La3Zn2In (space group P4/mmm) was studied in r2SCAN, where its intraband plasma frequency equals 3.54 eV, its root mean square (RMS) electron velocity on the Fermi surface equals 3.97 ×10⁵ m/s, its product of electrical resistivity ρ and carrier mean free path λ equals 19.1 ×10⁻¹⁶ Ω m², its minimum plasma frequency equals 3.41 eV, its plasma frequency along the direction where it is highest equals 3.79 eV and its resistivity scaling figure of merit ρλ for the best axis equals 18.4 ×10⁻¹⁶ Ω m².
Within r2SCAN, copper antimonide (Cu8Sb) (space group I4/mmm) is found to have an intraband plasma frequency of 6.90 eV, a root mean square (RMS) electron velocity on the Fermi surface of 8.55 ×10⁵ m/s, a product of electrical resistivity ρ and carrier mean free path λ of 9.36 ×10⁻¹⁶ Ω m², a minimum plasma frequency of 6.74 eV, a plasma frequency along the direction where it is highest of 7.19 eV and a resistivity scaling figure of merit ρλ for the best axis of 8.59 ×10⁻¹⁶ Ω m².
Within r2SCAN, the La-Pt-Sn compound La2Pt8Sn (space group Amm2) is found to have an intraband plasma frequency of 3.57 eV, a root mean square (RMS) electron velocity on the Fermi surface of 4.66 ×10⁵ m/s, a product of electrical resistivity ρ and carrier mean free path λ of 19.0 ×10⁻¹⁶ Ω m², a minimum plasma frequency of 2.82 eV, a plasma frequency along the direction where it is highest of 4.38 eV and a resistivity scaling figure of merit ρλ for the best axis of 13.1 ×10⁻¹⁶ Ω m².
Within r2SCAN+rVV10, yttrium telluride (YTe2) (space group C2/m) is found to have an intraband plasma frequency of 0.93 eV, a root mean square (RMS) electron velocity on the Fermi surface of 3.07 ×10⁵ m/s, a product of electrical resistivity ρ and carrier mean free path λ of 188 ×10⁻¹⁶ Ω m², a minimum plasma frequency of 0.48 eV, a plasma frequency along the direction where it is highest of 1.13 eV and a resistivity scaling figure of merit ρλ for the best axis of 137 ×10⁻¹⁶ Ω m².
the Y-Cu-Sn compound YCuSn (space group P63mc) was studied in r2SCAN, where its intraband plasma frequency equals 1.92 eV, its root mean square (RMS) electron velocity on the Fermi surface equals 5.09 ×10⁵ m/s, its product of electrical resistivity ρ and carrier mean free path λ equals 76.2 ×10⁻¹⁶ Ω m², its minimum plasma frequency equals 1.26 eV, its plasma frequency along the direction where it is highest equals 2.18 eV and its resistivity scaling figure of merit ρλ for the best axis equals 61.7 ×10⁻¹⁶ Ω m².
yttrium indium selenide (Y2InSe) (space group R-3m) was studied in r2SCAN+rVV10, where its intraband plasma frequency equals 3.69 eV, its root mean square (RMS) electron velocity on the Fermi surface equals 5.73 ×10⁵ m/s, its product of electrical resistivity ρ and carrier mean free path λ equals 21.4 ×10⁻¹⁶ Ω m², its minimum plasma frequency equals 3.51 eV, its plasma frequency along the direction where it is highest equals 3.78 eV and its resistivity scaling figure of merit ρλ for the best axis equals 21.1 ×10⁻¹⁶ Ω m².
LaY2 (space group C2/m) was studied in r2SCAN, where its intraband plasma frequency equals 1.90 eV, its root mean square (RMS) electron velocity on the Fermi surface equals 2.31 ×10⁵ m/s, its product of electrical resistivity ρ and carrier mean free path λ equals 34.0 ×10⁻¹⁶ Ω m², its minimum plasma frequency equals 1.54 eV, its plasma frequency along the direction where it is highest equals 2.31 eV and its resistivity scaling figure of merit ρλ for the best axis equals 24.9 ×10⁻¹⁶ Ω m².
the Gd-Rh-Al compound Gd2RhAl3 (space group P63/mmc) was studied in r2SCAN, where its intraband plasma frequency equals 2.25 eV, its root mean square (RMS) electron velocity on the Fermi surface equals 3.26 ×10⁵ m/s, its product of electrical resistivity ρ and carrier mean free path λ equals 35.1 ×10⁻¹⁶ Ω m², its minimum plasma frequency equals 1.78 eV, its plasma frequency along the direction where it is highest equals 2.97 eV and its resistivity scaling figure of merit ρλ for the best axis equals 22.1 ×10⁻¹⁶ Ω m².
Within r2SCAN, tungsten cobalt boride (WCo2B4) (space group Immm) is found to have an intraband plasma frequency of 4.03 eV, a root mean square (RMS) electron velocity on the Fermi surface of 4.78 ×10⁵ m/s, a product of electrical resistivity ρ and carrier mean free path λ of 15.4 ×10⁻¹⁶ Ω m², a minimum plasma frequency of 3.33 eV, a plasma frequency along the direction where it is highest of 4.72 eV and a resistivity scaling figure of merit ρλ for the best axis of 11.8 ×10⁻¹⁶ Ω m².
the In-Ga-Sn compound InGaSn (space group I4mm) was studied in r2SCAN, where its intraband plasma frequency equals 9.25 eV, its root mean square (RMS) electron velocity on the Fermi surface equals 13.5 ×10⁵ m/s, its product of electrical resistivity ρ and carrier mean free path λ equals 8.18 ×10⁻¹⁶ Ω m², its minimum plasma frequency equals 7.27 eV, its plasma frequency along the direction where it is highest equals 10.09 eV and its resistivity scaling figure of merit ρλ for the best axis equals 7.10 ×10⁻¹⁶ Ω m².
Within r2SCAN, lanthanum nickel aluminum germanide (LaNiAl4Ge2) (space group R-3m) is found to have an intraband plasma frequency of 3.19 eV, a root mean square (RMS) electron velocity on the Fermi surface of 6.49 ×10⁵ m/s, a product of electrical resistivity ρ and carrier mean free path λ of 33.3 ×10⁻¹⁶ Ω m², a minimum plasma frequency of 2.37 eV, a plasma frequency along the direction where it is highest of 3.52 eV and a resistivity scaling figure of merit ρλ for the best axis of 27.0 ×10⁻¹⁶ Ω m².
thorium ruthenium platinum silicide (Th2RuPt3Si4) (space group P-4m2) was studied in r2SCAN, where its intraband plasma frequency equals 3.45 eV, its root mean square (RMS) electron velocity on the Fermi surface equals 5.34 ×10⁵ m/s, its product of electrical resistivity ρ and carrier mean free path λ equals 23.0 ×10⁻¹⁶ Ω m², its minimum plasma frequency equals 2.23 eV, its plasma frequency along the direction where it is highest equals 3.92 eV and its resistivity scaling figure of merit ρλ for the best axis equals 18.1 ×10⁻¹⁶ Ω m².
Within r2SCAN, yttrium tantalum aluminum nitride (Y2Ta4Al3N3) (space group C2/c) is found to have an intraband plasma frequency of 2.46 eV, a root mean square (RMS) electron velocity on the Fermi surface of 2.87 ×10⁵ m/s, a product of electrical resistivity ρ and carrier mean free path λ of 25.1 ×10⁻¹⁶ Ω m², a minimum plasma frequency of 2.28 eV, a plasma frequency along the direction where it is highest of 2.67 eV and a resistivity scaling figure of merit ρλ for the best axis of 22.0 ×10⁻¹⁶ Ω m².
Within r2SCAN, lanthanum niobium platinum silicide (La2NbPt3Si4) (space group P-4m2) is found to have an intraband plasma frequency of 3.11 eV, a root mean square (RMS) electron velocity on the Fermi surface of 4.53 ×10⁵ m/s, a product of electrical resistivity ρ and carrier mean free path λ of 27.2 ×10⁻¹⁶ Ω m², a minimum plasma frequency of 1.05 eV, a plasma frequency along the direction where it is highest of 3.74 eV and a resistivity scaling figure of merit ρλ for the best axis of 19.1 ×10⁻¹⁶ Ω m².
Within r2SCAN, the Ca-La-Y-Ir compound CaLa2YIr (space group P4/mmm) is found to have an intraband plasma frequency of 2.95 eV, a root mean square (RMS) electron velocity on the Fermi surface of 3.03 ×10⁵ m/s, a product of electrical resistivity ρ and carrier mean free path λ of 19.1 ×10⁻¹⁶ Ω m², a minimum plasma frequency of 2.84 eV, a plasma frequency along the direction where it is highest of 3.01 eV and a resistivity scaling figure of merit ρλ for the best axis of 18.6 ×10⁻¹⁶ Ω m².
Within r2SCAN, the Cr-Mn-Ga compound CrMn4Ga (space group C2/m) is found to have an intraband plasma frequency of 3.22 eV, a root mean square (RMS) electron velocity on the Fermi surface of 3.45 ×10⁵ m/s, a product of electrical resistivity ρ and carrier mean free path λ of 17.5 ×10⁻¹⁶ Ω m², a minimum plasma frequency of 1.84 eV, a plasma frequency along the direction where it is highest of 4.22 eV and a resistivity scaling figure of merit ρλ for the best axis of 11.1 ×10⁻¹⁶ Ω m².